Task: estimate the TPSS result for ordered Ge1.5Si2.5C3 in Cm, no. 8.
Answer: N(E) within ~0.4 eV of E_F 0.116 states/eV per atom

Q: What does r2SCAN give for W3Mo3Pt2 in P-4m2?
A: The N(E) within ~0.4 eV of E_F is 0.744 states/eV per atom.

Task: estimate the r2SCAN+rVV10 result for the Ag(Pd) defect in PdNi4Cu3 in P2/c, no. 13 (1 in 4).
Answer: N(E) within ~0.4 eV of E_F 0.879 states/eV per atom, cell spin magnetic moment 10.58 Bohr magnetons and maximum local spin moment 0.727 Bohr magnetons

Task: estimate the r2SCAN result for Pd3Te8 in R-3, no. 148.
Answer: N(E) within ~0.4 eV of E_F 0.504 states/eV per atom

Task: estimate the PBEsol result for Sc2Mn3Zn4 in Fmmm, no. 69.
Answer: N(E) within ~0.4 eV of E_F 0.714 states/eV per atom

Task: estimate the r2SCAN+D3(BJ) result for the neutral V(Ta) defect in ordered Ta0.5Nb0.5WS4 in P-6m2, no. 187 (48-atom cell).
Answer: N(E) within ~0.4 eV of E_F 0.318 states/eV per atom

Q: What does HSE12s give for Ag3Zn3In in P63/m, no. 176?
A: The N(E) within ~0.4 eV of E_F is 0.216 states/eV per atom.

Q: What does PBEsol give for the Ti(Sc) defect in Mg2Sc3Pd3 in P63/mcm, no. 193 (1 in 12)?
A: The N(E) within ~0.4 eV of E_F is 0.761 states/eV per atom.